Computed values

Ti3B (Cmcm) / r²SCAN / density 4.53 g/cm³ / E_coh per atom 5.41 eV per atom / DOS at the Fermi level 0.621 per eV per atom
PtTi2Te4 (C2/m) / r2SCAN+rVV10 / density 7.06 g/cm³ / energy relative to competing phases 35 meV per atom / E_coh per atom 4.47 eV per atom / DOS at the Fermi level 0.28 per eV per atom
HgMn4Te4 (P4/nmm) / r2SCAN+rVV10 / density 5.93 g/cm³ / energy relative to competing phases 18 meV per atom / E_coh per atom 3.22 eV per atom
Li7O2 (I4/mmm) / r²SCAN / density 1.22 g/cm³ / energy relative to competing phases 157 meV per atom / E_coh per atom 3.02 eV per atom / DOS at the Fermi level 0.05 per eV per atom
CaCuMgVSe4 (R3m) / r²SCAN / density 4.83 g/cm³ / energy relative to competing phases 112 meV per atom / E_coh per atom 4.02 eV per atom / DOS at the Fermi level 0.40 per eV per atom
YCuSe2 (P3m1) / r2SCAN+rVV10 / density 5.66 g/cm³ / energy relative to competing phases 14 meV per atom / E_coh per atom 4.89 eV per atom [expt.: YCuSe2 (trigonal, P-3): density = 5.57 g/cm³ (X-ray)]
CoZn2Si (P21) / r²SCAN / density 7.12 g/cm³ / E_coh per atom 3.19 eV per atom / DOS at the Fermi level 0.256 per eV per atom
In2Al3N5 (P21) / r²SCAN / density 5.18 g/cm³ / energy relative to competing phases 15 meV per atom / E_coh per atom 4.96 eV per atom